Simulation summary

- Sr2ScRuO6 in C2/m: r2SCAN me* (DOS) 1.7 mₑ, CB effective density of states at 300 K 5.6e+19 cm^-3, gap to the next-higher conduction band in the same spin channel 0.57 eV, hole mass 2.9 mₑ, hole DOS mass mdh 4.5 mₑ, effective DOS Nv (T = 300 K) 2.4e+20 cm^-3
- Ta2O3(SeO4)2 in R-3m: r²SCAN+rVV10 me* (DOS) 1.6 mₑ, CB effective density of states at 300 K 5.1e+19 cm^-3, energy difference between the first and second conduction bands 0.28 eV, hole mass 3.5 mₑ, hole DOS mass mdh 18 mₑ, effective DOS Nv (T = 300 K) 1.9e+21 cm^-3
- GeH3SBr3 in Pc: r²SCAN+rVV10 me* (DOS) 0.45 mₑ, CB effective density of states at 300 K 7.5e+18 cm^-3, energy difference between the first and second conduction bands 0.11 eV, hole mass 0.22 mₑ, hole DOS mass mdh 0.21 mₑ, effective DOS Nv (T = 300 K) 2.4e+18 cm^-3
- LiCd2Se2O7H in P21/c: r2SCAN me* (DOS) 2.1 mₑ, CB effective density of states at 300 K 7.8e+19 cm^-3, energy difference between the first and second conduction bands 0.00 eV, hole mass 6.0 mₑ, hole DOS mass mdh 7.3 mₑ, effective DOS Nv (T = 300 K) 5e+20 cm^-3
- Be2YLiH8 in P-3m1: r2SCAN me* (DOS) 1.6 mₑ, CB effective density of states at 300 K 4.9e+19 cm^-3, energy difference between the first and second conduction bands 0.00 eV, hole mass 1.1 mₑ, hole DOS mass mdh 4.3 mₑ, effective DOS Nv (T = 300 K) 2.2e+20 cm^-3
- AuZnF5 in P-1: r2SCAN me* (DOS) 5.0 mₑ, CB effective density of states at 300 K 2.8e+20 cm^-3, energy difference between the first and second conduction bands 3.99 eV, hole mass 2.2 mₑ, hole DOS mass mdh 3.2 mₑ, effective DOS Nv (T = 300 K) 1.5e+20 cm^-3
- BaLiClF2 in Cmcm: r2SCAN me* (DOS) 0.69 mₑ, CB effective density of states at 300 K 1.4e+19 cm^-3, energy difference between the first and second conduction bands 0.28 eV, hole mass 4.3 mₑ, hole DOS mass mdh 10 mₑ, effective DOS Nv (T = 300 K) 8.5e+20 cm^-3
- C4H12BN in P-1: r²SCAN+rVV10 me* (DOS) 1.7 mₑ, CB effective density of states at 300 K 5.7e+19 cm^-3, energy difference between the first and second conduction bands 0.86 eV, hole mass 4.6 mₑ, hole DOS mass mdh 7.3 mₑ, effective DOS Nv (T = 300 K) 5e+20 cm^-3
- Na4SrF6 in R-3c: r2SCAN me* (DOS) 0.66 mₑ, CB effective density of states at 300 K 1.4e+19 cm^-3, energy difference between the first and second conduction bands 2.16 eV, hole mass 4.8 mₑ, hole DOS mass mdh 21 mₑ, effective DOS Nv (T = 300 K) 2.4e+21 cm^-3
- Rb3LaAs2O6 in P-3m1: r2SCAN me* (DOS) 4.8 mₑ, CB effective density of states at 300 K 2.7e+20 cm^-3, energy difference between the first and second conduction bands 0.31 eV, hole mass 1.9 mₑ, hole DOS mass mdh 3.8 mₑ, effective DOS Nv (T = 300 K) 1.9e+20 cm^-3
- Ba2PoF2 in I4/mmm: r²SCAN+rVV10 me* (DOS) 0.64 mₑ, CB effective density of states at 300 K 1.3e+19 cm^-3, energy difference between the first and second conduction bands 0.46 eV, hole mass 0.74 mₑ, hole DOS mass mdh 10 mₑ, effective DOS Nv (T = 300 K) 8.2e+20 cm^-3
- γ-dipotassium carbonate: r2SCAN me* (DOS) 0.62 mₑ, CB effective density of states at 300 K 1.2e+19 cm^-3, energy difference between the first and second conduction bands 1.03 eV, hole mass 7.6 mₑ, hole DOS mass mdh 13 mₑ, effective DOS Nv (T = 300 K) 1.1e+21 cm^-3
- LuCm(PO4)2 in I-4m2: r2SCAN me* (DOS) 32 mₑ, CB effective density of states at 300 K 4.6e+21 cm^-3, gap to the next-higher conduction band in the same spin channel 0.00 eV, separation between the spin-up and spin-down conduction band minima 0.76 eV, hole mass 9.2 mₑ, hole DOS mass mdh 9.0 mₑ
- Bi2Ba6SbN in P21/c: r²SCAN+rVV10 me* (DOS) 0.21 mₑ, CB effective density of states at 300 K 2.5e+18 cm^-3, energy difference between the first and second conduction bands 0.29 eV, hole mass 1.4 mₑ, hole DOS mass mdh 3.1 mₑ, effective DOS Nv (T = 300 K) 1.4e+20 cm^-3
- Zn2(BO3)Br in R-3c: r2SCAN me* (DOS) 0.46 mₑ, CB effective density of states at 300 K 7.7e+18 cm^-3, energy difference between the first and second conduction bands 1.28 eV, hole mass 7.6 mₑ, hole DOS mass mdh 8.7 mₑ, effective DOS Nv (T = 300 K) 6.4e+20 cm^-3
- C9H13N5O3 in P-1: r²SCAN+rVV10 me* (DOS) 7.3 mₑ, CB effective density of states at 300 K 5e+20 cm^-3, energy difference between the first and second conduction bands 0.26 eV, hole mass 13 mₑ, hole DOS mass mdh 9.8 mₑ, effective DOS Nv (T = 300 K) 7.7e+20 cm^-3